Simulation summary

| compound | case | method | remark | n-type Schottky barrier with polarisation pointing away from the interface [eV] | n-type Schottky barrier with polarisation pointing towards the interface [eV] | Φ_p (P pointing away from the interface) [eV] | depth of the valence-band maximum below the electrode Fermi level (P toward the interface) [eV] |
|---|---|---|---|---|---|---|---|
| shorted metal-ferroelectric-metal structure of Pca2_1 Hf₀.₅Zr₀.₅O₂(111) with Ru(0001) as top and bottom electrodes | 6 cation planes thick, ordered alloy, hcp Ru strained to fit the film, abrupt single-domain model, polarization counted from cubic fluorite, with W in place of all the outermost cations and 1 O added for each outermost cation at its top interface, polarized toward the top interface | HSE06 band edges on the r2SCAN+rVV10 line-up | this method missed its lab check; the film became distorted at an interface | 2.20 | 1.79 | 3.62 | 4.02 |